With HSE06, we obtain for a substitutional rhodium impurity at the aluminum site (Rh_{Al}) in sapphire (alumina) (charge -2, spin 1, about C3 symmetry, nucleus: Al with 6 O at 1.78 to 2.00 Å, 3.59 Å from the atom with the most spin, mean of 3 alike) (remark: the isotropic part lacks core polarization) a ²⁷Al Fermi contact coupling A_iso of 1.31 MHz and a ²⁷Al dipolar hyperfine coupling b (A∥ = a_iso + 2b) of 0.40 MHz.
Calculations on a substitutional antimony impurity at the nitrogen site (Sb_{N}) in aluminum nitride (charge -1, spin 1/2, about Cs symmetry, nucleus: Al with 3 N at 1.92 to 1.93 Å, 1 Sb at 2.41 Å and 2 Al at 2.61 to 2.63 Å, with the most spin) with HSE06 (remark: the isotropic part lacks core polarization) yield a ²⁷Al Fermi contact coupling A_iso of 322 MHz and a ²⁷Al dipolar hyperfine coupling b (A∥ = a_iso + 2b) of 29.8 MHz.
Calculations on a substitutional aluminum impurity at the yttrium site (Al_{Y}) in C-type yttrium oxide (charge +1, spin 1/2, on the Y site with 6 O at a mean 2.28 Å, about C1 symmetry, nucleus: Al with 4 O at 1.82 to 1.88 Å, part of the defect, 2.89 Å from the atom with the most spin) with r2SCAN on HSE06 geometries (remark: the isotropic part lacks core polarization) yield a ²⁷Al Fermi contact coupling A_iso of -5.93 MHz and a ²⁷Al dipolar hyperfine coupling b (A∥ = a_iso + 2b) of 0.38 MHz.